Formula  Space group  Case  Functional  ⟨δ⟩ relative to InSb [mm/s]
La<sub>4</sub>Sb<sub>3</sub>Se  P2/c, #13  121Sb Mössbauer parameters  r²SCAN+rVV10  1.11
Ba<sub>3</sub>Tl<sub>4</sub>Sb<sub>4</sub>  Immm, #71  121Sb Mössbauer parameters  r²SCAN+rVV10  -0.71
LaRh6Sb4  P-6m2  121Sb Mössbauer spectrum  r²SCAN  2.06
CaHfZnSb<sub>3</sub>  P2<sub>1</sub>/m, #11  121Sb Mössbauer parameters  r²SCAN+rVV10  0.15
Y8GeSb5  I-4  121Sb Mössbauer spectrum  r²SCAN+rVV10  1.66
LaPd<sub>2</sub>Sb<sub>2</sub>  P4/nmm, #129  121Sb Mössbauer parameters  r²SCAN  0.67
Nb<sub>3</sub>Ni<sub>5</sub>Sb<sub>5</sub>  C2, #5  121Sb Mössbauer parameters  r²SCAN  1.85
TaSb<sub>3</sub>O<sub>8</sub>  Pc, #7  121Sb Mössbauer parameters  r²SCAN  -0.99
Ba<sub>5</sub>Hg<sub>2</sub>Sb<sub>4</sub>O<sub>2</sub>  C2/m, #12  121Sb Mössbauer parameters  r²SCAN+rVV10  0.27
Rb2InSb2  C2/m  121Sb Mössbauer spectrum  r²SCAN+rVV10  -0.24
La4BiSb2Te  P2/m  121Sb Mössbauer spectrum  r²SCAN+rVV10  1.15
Ba<sub>2</sub>Pt<sub>4</sub>CuSb<sub>3</sub>  P-4m2, #115  121Sb Mössbauer parameters  r²SCAN  1.25
YAgSb<sub>2</sub>  P4/nmm, #129  121Sb Mössbauer parameters  r²SCAN  -0.07
YVCo<sub>2</sub>Sb<sub>2</sub>  Pmn2<sub>1</sub>, #31  121Sb Mössbauer parameters  r²SCAN  2.53
ScVCo<sub>2</sub>Sb<sub>2</sub>  Pmn2<sub>1</sub>, #31  121Sb Mössbauer parameters  r²SCAN  2.78
NdCuSb<sub>2</sub>  P4/nmm, #129  121Sb Mössbauer parameters  r²SCAN  0.19
La<sub>2</sub>PdAgSb<sub>4</sub>  P-4m2, #115  121Sb Mössbauer parameters  r²SCAN+rVV10  -0.12
Ba<sub>11</sub>Sb<sub>10</sub>  Immm, #71  121Sb Mössbauer parameters  r²SCAN+rVV10  0.40
CsRb4KSb2  P-6m2  121Sb Mössbauer spectrum  r²SCAN+rVV10  0.72
BaAuSb<sub>3</sub>  P2<sub>1</sub>/m, #11  121Sb Mössbauer parameters  r²SCAN+rVV10  -1.89
La<sub>2</sub>Rh<sub>4</sub>BiSb<sub>3</sub>  P-4m2, #115  121Sb Mössbauer parameters  r²SCAN  1.72
Ca<sub>3</sub>AlSb<sub>3</sub>  Pnma, #62  121Sb Mössbauer parameters  r²SCAN+rVV10  1.23
Zr<sub>5</sub>MnSb<sub>3</sub>  P-62m, #189  121Sb Mössbauer parameters  r²SCAN  1.94
Sr<sub>2</sub>Ca<sub>3</sub>Sb<sub>4</sub>  P2<sub>1</sub>/c, #14  121Sb Mössbauer parameters  r²SCAN+rVV10  1.11
Sr<sub>2</sub>Pt<sub>4</sub>BiSb<sub>3</sub>  P-4m2, #115  121Sb Mössbauer parameters  r²SCAN  0.95
Sr<sub>2</sub>MgPd<sub>3</sub>Sb<sub>4</sub>  P-4m2, #115  121Sb Mössbauer parameters  r²SCAN  0.37
La8Ge3Sb3  C2  121Sb Mössbauer spectrum  r²SCAN+rVV10  1.22
Ba2IrPt3Sb4  P-4m2  121Sb Mössbauer spectrum  r²SCAN  0.61
Sr<sub>3</sub>Zn<sub>2</sub>Sb<sub>4</sub>  C2/m, #12  121Sb Mössbauer parameters  r²SCAN+rVV10  0.71
LiPaSb2S6  R3  121Sb Mössbauer spectrum  r²SCAN+rVV10  -6.89
LaIrPdSb<sub>2</sub>  P4/nmm, #129  121Sb Mössbauer parameters  r²SCAN  1.97
Ba<sub>3</sub>Pd<sub>4</sub>Sb<sub>4</sub>  C2/m, #12  121Sb Mössbauer parameters  r²SCAN+rVV10  1.00